Calculated properties

| Crystal | Space group | System | Theory | Voronoi atomic spin population ρ [electrons] |
|---|---|---|---|---|
| diamond cubic Si | Fd-3m | Zn on Si's site next to interstitial O, charge -1, spin 1/2, about Cs symmetry, nucleus: Si with 3 Si at 2.33 to 2.36 Å and 1 Zn at 2.36 Å, 3.46 Å from the atom with the most spin | DD-PBE0 on HSE06 geometries | 0.136 |